{"formula": "NiMn₄Nb₅", "sg": "P4/mmm", "xc": "PBEsol", "R(589 nm) [%]": 65.66, "optical constant n at 589 nm": 4.615, "589 nm extinction coefficient": 4.715, "optical constant n at 193 nm": 0.816, "193 nm extinction coefficient": 2.810}
{"formula": "titanite-type CaGe₂O₅", "sg": "C2/c", "xc": "HSE06+BSE", "R(589 nm) [%]": 10.49, "optical constant n at 589 nm": 1.958}
{"formula": "PbCdAs₂", "sg": "Ama2", "case": "cell parameters taken from CdSnAs₂", "xc": "r2SCAN", "R(589 nm) [%]": 35.05, "optical constant n at 589 nm": 3.049, "589 nm extinction coefficient": 1.543, "optical constant n at 193 nm": 1.220, "193 nm extinction coefficient": 2.216}
{"formula": "alpha-AuTi", "case": "ε_biax = +3% in the (110) plane, all other strains zero", "xc": "TM", "R(589 nm) [%]": 58.37, "optical constant n at 589 nm": 3.090, "589 nm extinction coefficient": 3.600, "optical constant n at 193 nm": 1.311, "193 nm extinction coefficient": 2.408}
{"formula": "Ba2TcO4", "sg": "I4/mmm", "xc": "PBEsol", "R(589 nm) [%]": 9.438, "optical constant n at 589 nm": 1.879, "589 nm extinction coefficient": 0.100, "optical constant n at 193 nm": 2.634, "193 nm extinction coefficient": 1.133}
{"formula": "CoCuLuBaO₅", "sg": "P4mm", "xc": "PBEsol", "remark": "doubtful: two programs disagree under PBEsol", "R(589 nm) [%]": 34.99, "589 nm extinction coefficient": 1.805}
{"formula": "TiAsS4", "sg": "P2/m", "xc": "rev-vdW-DF2", "R(589 nm) [%]": 34.67, "optical constant n at 589 nm": 2.846, "589 nm extinction coefficient": 1.623, "optical constant n at 193 nm": 0.923, "193 nm extinction coefficient": 2.394}
{"formula": "BiAlS", "sg": "Pnma", "xc": "PBEsol", "R(589 nm) [%]": 34.27, "optical constant n at 589 nm": 3.497, "589 nm extinction coefficient": 1.028, "optical constant n at 193 nm": 1.355, "193 nm extinction coefficient": 2.020}
{"formula": "rock-salt SnTe", "sg": "Fm3̄m", "xc": "PBEsol", "R(589 nm) [%]": 72.66, "optical constant n at 589 nm": 3.192, "589 nm extinction coefficient": 5.396, "optical constant n at 193 nm": 1.475, "193 nm extinction coefficient": 2.108, "experiment": "refractive index = 6.5 (at 1000 nm, 298 K)"}
{"formula": "Be₃Pb₃S₂Se₄", "sg": "Cm", "case": "+0.75% uniaxial deformation along [010]", "xc": "HSE06", "remark": "doubtful: the k-mesh, or the interpolation on it, may be too coarse", "R(589 nm) [%]": 27.07, "optical constant n at 589 nm": 3.163, "589 nm extinction coefficient": 0.125}
{"formula": "Al₂CuGeO₆", "sg": "P3̄m1", "xc": "r2SCAN+D3(BJ)", "R(589 nm) [%]": 10.47, "optical constant n at 589 nm": 1.938, "589 nm extinction coefficient": 0.166, "optical constant n at 193 nm": 1.855, "193 nm extinction coefficient": 0.350}
{"formula": "Ni₇Mo₂", "sg": "C2/m", "xc": "LDA", "R(589 nm) [%]": 69.25, "optical constant n at 589 nm": 3.306, "589 nm extinction coefficient": 4.947, "optical constant n at 193 nm": 0.979, "193 nm extinction coefficient": 1.895}
{"formula": "AlIn₃P₂Sb₂", "sg": "P3m1", "case": "-1% isotropic strain within the (101̄0) plane", "xc": "r2SCAN", "R(589 nm) [%]": 35.44, "optical constant n at 589 nm": 3.892, "589 nm extinction coefficient": 0.426, "optical constant n at 193 nm": 1.135, "193 nm extinction coefficient": 2.370}
{"formula": "Cu₂Pd₃Mg", "sg": "P3̄m1", "case": "+3% isotropic strain within the (101̄0) plane", "xc": "PBEsol", "R(589 nm) [%]": 60.83, "optical constant n at 589 nm": 2.310, "589 nm extinction coefficient": 3.554, "optical constant n at 193 nm": 1.089, "193 nm extinction coefficient": 1.369}
{"formula": "NiAg8", "sg": "I4/mmm", "case": "+4.5% shear strain between [001] and [100]", "xc": "r2SCAN", "R(589 nm) [%]": 83.14, "optical constant n at 589 nm": 0.928, "589 nm extinction coefficient": 4.279, "optical constant n at 193 nm": 0.972, "193 nm extinction coefficient": 1.406}
{"formula": "Co₄SrBaP₈", "sg": "P4/mmm", "case": "+2% isotropic strain within the (001) plane", "xc": "r2SCAN", "R(589 nm) [%]": 46.03, "optical constant n at 589 nm": 3.079, "589 nm extinction coefficient": 2.486, "optical constant n at 193 nm": 2.005, "193 nm extinction coefficient": 1.712}